Computed values

Within HSE06 on r2SCAN+rVV10 geometries, wurtzite-structure GaN with 6.25% of its cation sites occupied by B (stress-free, one Ga45B3N48 SQS, most favourable unconstrained ferroelectric reversal path identified in a cell of 48 f.u.) (remark: not checked against measurements) is found to have a polarisation switching barrier of 109.7 meV per formula unit.
Within r²SCAN, an In atom (bonded to 5 O; 2.86 Å from the defect) at interstitial H (charge +1; as a hydroxyl; nearest metals Ga at 2.4 Å, In at 2.7 Å, Ga at 2.8 Å, In at 2.9 Å and In at 3.1 Å) in amorphous oxide of In and Ga in the atomic ratio 1:1 (remark: such values missed their lab check, which had only other elements; a learned potential made the glass; includes a lasting rearrangement of the glass) is found to have a ¹¹⁵In quadrupolar coupling constant C_Q of 310 MHz and a quadrupole asymmetry parameter η of 0.51.
F_i migration in cubic Co (space group Fm-3m) (ferromagnetic state) was studied in PBEsol + harmonic transition-state theory on rescaled RPBE geometries and vibrations (remark: not checked against measurements; most of the impurity would be trapped at vacancies, so a measured diffusivity would be lower), where its log10 diffusivity (m²/s, T = 100 °C) equals -14.9, its log10 diffusivity (m²/s, T = 400 °C) equals -11.2, its log10 diffusivity (m²/s, T = 800 °C) equals -9.5, its diffusion activation energy Q (from the slope of the Arrhenius plot at 400 °C) equals 0.61 eV and its log10 of the diffusion pre-exponential factor D_0 (m²/s) at 400 °C equals -6.6.
Within r2SCAN + defect scattering theory, interstitial Si in Ni2Si (space group Pnma) (remark: not checked against measurements; may not be converged with the cell's size; a host atom left its site as it relaxed; may depend on the cell's size) is found to have an orientationally averaged specific residual resistivity (dilute limit) of 30.1 μΩ cm per at.%, a dρ_0,a/dc (c → 0) of 30.0 μΩ cm per at.%, a specific residual resistivity along the b axis (dilute limit) of 26.1 μΩ cm per at.% and a c-axis residual resistivity per atomic percent in the dilute limit of 34.1 μΩ cm per at.%.
dissociative electron attachment to gas-phase PCl5 yielding Cl⁻ and PCl4 was studied in B2GP-PLYP-D3(BJ)//ωB97X-D3(BJ) (remark: not checked against measurements), where its thermodynamic threshold (T = 0 K) equals -1.24 eV.
A surface Ir atom (bonded to 9 Ir, and to Cl of the adsorbate; level with the adsorbate-free surface's top heavy atom; one of 6 alike) beside reacted SnCl4 (split into Cl3Sn (on Ir) and Cl (on Ir)) on bare Ir(111) (coverage 0.98 per nm²) was studied in r2SCAN on r2SCAN+rVV10 geometries (remark: other products may be lower), where its ground-state q_Bader(Ir) equals 0.05 e, its net Bader charge of the core-ionized iridium atom, core-hole charge included equals -0.11 e and its spread of the Ir 4f7/2 initial-state shifts across like atoms (highest minus lowest) equals 0.17 eV.
A free-standing wire, 0.83 nm across and running along [10-10], of hexagonal WC (space group P-6m2) (modeled as a periodic W13C13 cell of 26 atoms) was studied in PBEsol on rescaled r2SCAN geometries (remark: not checked against measurements), where its formation energy per atom relative to the parent bulk crystal at 0 K equals 1.453 eV/atom and its energy relative to bulk, normalised to the nominal surface area (T = 0 K) equals 4.65 J m-2.
Within LDA, tetragonal (P42/nmc) Hf0.5Zr0.5O2:Sc,F with Sc at a cation-site fraction of 6.25% and F at an anion-site fraction of 3.12% (fully relaxed, single Hf15Zr15Sc2O62F2 SQS) (remark: the same calculation in r2SCAN+rVV10 missed its lab check) is found to have an energy relative to the polar orthorhombic Pca2_1 phase of 43.6 meV per formula unit.